DFT results

Crystal & Space group & Case & Method & Remark & Result \\
\hline
amorphous In-Ga-Zn oxide (In:Ga:Zn = 1:4:1) & - & Ga atom (bonded to 4 O; 2.15 Å from the defect) at an O vacancy (charge +2; the missing O was bonded to 2 Ga and 1 Zn; nearest metals Ga at 2.2 Å, Zn at 2.5 Å, Ga at 2.9 Å, Ga at 3.0 Å and Ga at 3.2 Å) & r2SCAN meta-GGA & such values missed their lab check; a learned potential made the glass; includes a lasting rearrangement of the glass & quadrupole coupling C_Q of ⁷¹Ga 18.6 MHz; field-gradient asymmetry η 0.21 \\
bulk ZnO (P63mc) in which cerium occupies 2.78% of the zinc positions (impurity density 1.2×10²¹ cm⁻³) & - & periodic array of neutral dopants, at the undoped r2SCAN lattice, site symmetry m & r2SCAN meta-GGA & not checked against measurements; another form is close in energy, and other methods may prefer it & mean linear lattice strain if the cell were freed 0.652 %; lattice strain along c if the cell were freed 0.478 %; lattice strain perpendicular to c if the cell were freed 0.739 %; linear lattice strain per dopant density 5.54 Å³; theoretical change in the band gap from the dopants' lattice strain alone -0.026 eV \\
wurtzite aluminum nitride & P6$_{3}$mc, hexagonal & Ga–vacancy complex (Ga$_\text{Al}$–V$_\text{N}$), total spin moment of 1 μB in the +2 charge state and 0 μB in the +1 charge state & HSE06 hybrid DFT & - & mass-weighted displacement ΔQ between the charge states (+2/+1) 3.06 amu^½ Å; largest displacement of an atom between the charge states (+2/+1) 0.39 Å \\
amorphous oxide of In and Zn in the atomic ratio 2:1 & - & 24 Zn atoms, defect-free quenched configuration #3 & HSE06 on r2SCAN geometries & such values missed their lab check; a learned potential made the glass & mean size of the quadrupole coupling C_Q of ⁶⁷Zn (over all) 23.4 MHz; mean size of the quadrupole coupling C_Q of ⁶⁷Zn (over the 19 bonded to 4 O) 23.6 MHz; mean size of the quadrupole coupling C_Q of ⁶⁷Zn (over the 4 bonded to 5 O) 15.5 MHz \\
layered hexagonal (held flat) GaN with Li on 16.7% of the cation sites and Ta on 16.7% of the cation sites & - & stress-free, one quasi-random Ga32Li8Ta8N48 cell & r2SCAN+rVV10 & - & effective coordination number of N 3.9; mean bond length of N 1.983 Å \\
amorphous oxide of In and Ga in the atomic ratio 1:1 & - & In atom (neighbours O at 2.05, 2.14, 2.20 and 2.42 Å; H at 1.74 Å; nearest metal Ga at 3.24 Å; 1.74 Å from the defect) at an O vacancy with one H 2.1 Å away (charge -1; as H on metal; the missing O was bonded to 2 In and 1 Ga; the metals nearest to the vacant site are Ga at 1.6 Å, In at 2.0 Å, In at 2.2 Å, In at 3.7 Å and Ga at 3.7 Å) & r2SCAN meta-GGA & not checked against measurements; a learned potential made the glass; it may ionize in a larger cell; metals trap two of the electrons, and in HSE06 such forms are almost never as stable as charge +1; without the cell's charged background, about 0.2 eV higher per unit of positive charge; with the core hole its sign may differ & initial-state In 1s binding-energy shift (relative to its element's mean in the defect-free film) 0.04 eV; initial-state In 1s binding-energy shift (relative to the same atom without the defect) -0.25 eV \\
the reaction Al(CH3)2Cl* → Al(CH3)2* + Cl* on Al/Ir-terminated IrAl(110) precovered with 3.9 Al per nm² & - & 1.02 nm² cell & r2SCAN+rVV10//rev-vdW-DF2 & the same calculation in rev-vdW-DF2 missed its lab check on clean surfaces' barriers; the clean surface's value is doubtful & energy of the transition state less that on the clean surface, both relative to the gas 0.14 eV \\
zinc blende boron nitride & - & C–O complex (C$_\text{B}$–O$_\text{N}$), charge +1, spin 1/2, about C3v symmetry, nucleus: B with 1 O at 1.53 Å and 3 N at 1.53 to 1.55 Å, 2.91 Å from the atom with the most spin, mean of 3 alike & HSE06 hybrid DFT & in a test radical the isotropic part was over 25% off the all-electron value & isotropic ¹¹B hyperfine coupling a -1.25 MHz; axial ¹¹B hyperfine coupling b (A∥ = a + 2b) 1.07 MHz \\
H-covered 2×2 GaP(001) surface & - & reaction Mg(C5H5)2(g) + H* → MgC5H5* + C5H6(g) (exchange with a surface group; the molecule's C atom bonds to the surface group's H atom, and the rest of the molecule stays on the surface) at a surface P atom, one H per dimer, 1.18 nm² cell & r2SCAN+rVV10 & not checked against measurements & reaction energy (from the separated reactants to the adsorbed products, before desorption) -0.12 eV; desorption energy of the gaseous product 0.29 eV \\
wurtzite GaN & P63mc & Cd on Ga's site next to a vacancy of Ga, net spin 3 μB at charge -1 and 2 μB at charge -2 & r2SCAN + one-dimensional multiphonon theory with HSE06 coupling & the spin is unsure; the pair isn't bound at some charges; from an extrapolated curve; other routes probably dominate; such values missed their lab check badly, and real capture can be far faster & direct multiphonon capture cross-section at 300 K (hole capture at charge -2) 4.5e-18 cm² \\
amorphous oxide of In and Zn in the atomic ratio 1:1 & - & O atom (neighbours Zn at 1.98 Å (which has 4 O), In at 2.15 Å (5 O), In at 2.16 Å (5 O), Zn at 2.20 Å (5 O)), non-defective cell, melt-quench realization 6, spectrum broadened by 1 eV, photon energies calibrated using the experimental ZnO peak & LAK with a full core hole on r2SCAN geometries & such values missed their lab check; a learned potential made the glass & onset of the O K-edge absorption (where the cross-section reaches 0.25 Mb) 531.14 eV; centroid of the O K-edge absorption (over 528 to 548 eV) 538.28 eV; peak energy of the O K-edge absorption (1st of 2 peaks) 534.6 eV; peak energy of the O K-edge absorption (2nd of 2 peaks) 537.1 eV \\
amorphous oxide of In and Ga in the atomic ratio 1:2 & - & O atom (bonded to 2 In and 2 Ga at 1.86 to 2.62 Å), defect-free quenched configuration #3 & r2SCAN meta-GGA & such values missed their lab check; a learned potential made the glass & quadrupole coupling C_Q of ¹⁷O -2.73 MHz; field-gradient asymmetry η 0.39 \\
first transition state for aqueous cleavage of the Y-O bond in Y(OH)$_{2}$(H$_{2}$O)-OY(OH)$_{2}$(H$_{2}$O), a cluster model of Y$_{2}$O$_{3}$, by H$_{2}$O$_{2}$ with its O-O bond intact & - & 3 further explicit waters, etchant at 1 mol/L, a path on which the metal first binds the new group; at this point: Y-O forms & ωB97M-V/SMD//B3LYP-D4 & - & Y-O Wiberg bond order (bond to the leaving group) 0.49 \\
polar orthorhombic (Pca21) ZrO$_{2}$ with In on 6.25% of the cation sites and compensating vacancies on 1.56% of the O sites & - & in-plane lattice fixed to the polar phase's (001) plane at 0% biaxial strain, most stable orientation of this phase, one Zr$_{30}$In$_{2}$O$_{63}$ special quasirandom structure & r2SCAN+rVV10 & not checked against measurements & shortest edge of the pseudocubic cell 5.069 Å; middle edge of the pseudocubic cell 5.100 Å; longest edge of the pseudocubic cell 5.269 Å \\
amorphous oxide of In and Ga in the atomic ratio 1:5 & - & O atom (neighbours Ga at 1.86 Å (which has 5 O), Ga at 1.87 Å (4 O), In at 2.22 Å (6 O)), non-defective cell, melt-quench realization 6, spectrum broadened by 1 eV, photon energies calibrated using the experimental ZnO peak & LAK with a full core hole on r2SCAN geometries & such values missed their lab check; a learned potential made the glass & onset of the O K-edge absorption (where the cross-section reaches 0.25 Mb) 532.71 eV; centroid of the O K-edge absorption (over 528 to 548 eV) 538.66 eV; peak energy of the O K-edge absorption (1st of 3 peaks) 534.5 eV; peak energy of the O K-edge absorption (2nd of 3 peaks) 537.8 eV; peak energy of the O K-edge absorption (3rd of 3 peaks) 545.3 eV \\
CH3 adsorbed on Mo(110) precovered with 2.9 (CH3)3CN per nm² & - & 1.75 nm² cell & rev-vdW-DF2 & this method missed its lab check on clean surfaces; the clean surface's cell may differ in width & change in adsorption energy from the clean surface (positive if weaker) 0.13 eV \\
clean W(100) & - & one impact of a neutral 25 eV He atom, normal impact, aim point at in-plane distances of 1.18 and 1.79 Å from two outermost-layer W atoms, sample at 0 K, depths referenced to the topmost host atom, negative outward & r2SCAN molecular dynamics & one trajectory, not a mean & gain in potential energy (at 0.4 fs) 0.05 eV; gain in potential energy (at 2.3 fs) 0.18 eV; gain in potential energy (at 4.1 fs) 0.50 eV; gain in potential energy (at 6 fs) 1.46 eV; gain in potential energy (at 8 fs) 5.63 eV; gain in potential energy (at 10.3 fs) 8.11 eV \\
InAlP$_{2}$ & P$\bar{4}$m2, tetragonal & As substituting for In & HSE06 hybrid DFT & a charge may not be stable & lowest stable charge -2 e \\
Ti(NMe2)4 adsorbed on hydroxylated bixbyite In2O3(111), with 3.4 bridging OH per nm² & - & coverage 0.56 per nm², intact & r2SCAN+rVV10 & a bond of the surface opens & deformation energy of the surface 1.72 eV; deformation energy of the adsorbate 2.24 eV; interaction energy of the deformed adsorbate and surface -5.77 eV; nonlocal dispersion term of the adsorption energy -0.98 eV \\
vacuum-separated ZrO$_{2}$ (100) slab containing 6 cation planes and constructed from the antipolar orthorhombic structure (space group Pbca) & - & indices referred to a 10.1 × 5.3 × 5.1 Å cell, 2 O adsorbed as peroxide per 27 Å² surface cell on each side & HSE06 on r2SCAN+rVV10 geometries & not checked against measurements; the bare film is only metastable & energy change from the bare film (per O added as a peroxide, taking up O2, negative if favorable) 0.273 eV; change in ionisation energy from the bare film (from the bulk band edge, mean of both faces) 1.83 eV \\
Sn diffusion along the Σ5 (210)[001] symmetric tilt grain boundary in fcc Ir & - & - & GGA-PBEsol & the same calculation in r2SCAN missed its lab check & migration barrier of the pair of substitutional Sn and a vacancy on Ir sites (along [001]) 2.72 eV; migration barrier of the pair of substitutional Sn and a vacancy on Ir sites (along [1-20]) 3.15 eV; migration barrier of the Sn interstitial or interstitialcy (along [001]) 1.70 eV; migration barrier of the Sn interstitial or interstitialcy (along [1-20]) 2.40 eV \\
homogeneous gas reaction in which IrH$_{2}$F$_{4}$ and AlH$_{3}$ swap ligands to yield IrH$_{3}$F$_{3}$ and AlH$_{2}$F & - & - & ωB97X-D3(BJ) & - & Al-F distance (new bond in the second product) 1.66 Å; Al-F Mayer bond order (new bond in the second product) 1.08; Hirshfeld charge on the Al in the second product 0.61 e \\
the reaction H2* → 2 H* on Al-terminated γ-TiAl(110) precovered with 4.4 N(CH3)2 per nm² & - & 1.37 nm² cell & RPBE//rev-vdW-DF2 & the saddle is mainly another motion than the bond's breaking; the reactant is unbound in this method, so this means little & activation barrier from the adsorbed reactant 0.77 eV \\
diamond cubic silicon & Fd$\bar{3}$m, cubic & Au–N complex (Au$_\text{Si}$–N$_\text{Si}$), minimum-energy configuration at every charge state & DD-r2SCAN & the spin is unsure & transition level above valence band (0/-1) 0.73 eV; pressure coefficient of the transition level's height above the valence band (0/-1) 0 meV/GPa; pressure coefficient of the transition level's depth below the conduction band (0/-1) -17 meV/GPa \\